Simulation summary

* PdCu4La [F-43m, No. 216]: PET-MAD-S 1.6 (machine-learned potential) shear modulus (Hill average) 35.38 GPa, Young's modulus (Hill average) 94.44 GPa, elastic constant C11 145.5 GPa, elastic constant C12 70.00 GPa, elastic constant C44 33.88 GPa, Poisson's ratio (Hill average) 0.335
* ringwoodite (Mg2SiO4), -1.2% (001) biaxial strain: GGA-PBEsol static permittivity 7.8 [experiment: unstrained Mg2SiO4 (forsterite, orthorhombic, Pnma): static permittivity 6.2]
* SrSb3 [C2/m, No. 12]: HSE volume 33.8 Å³ per atom
* Ir2C [Pnnm]: GGA-PBEsol (remark: without LO-TO splitting) top optical phonon 660 cm⁻¹